First-principles data

| crystal | space group | case | method | EA [eV] |
|---|---|---|---|---|
| GeAs2 | - | neutral As-site vacancy (V_As) (site 4 of 4) in a sheet, supercell of 48 atoms | DFT (PBEsol) | 4.8 |
| CaBiO2Cl | P21/m | (010) surface, 10.2 Å film | HSE06 hybrid DFT | 1.9 |
| Sc2Te3 | R-3c | (0001) facet, 9.9 Å thick | r2SCAN meta-GGA | 4.7 |
| KIrSe2 | R-3m | (11-20) facet, 11.6 Å thick | DFT (PBEsol) | 3.3 |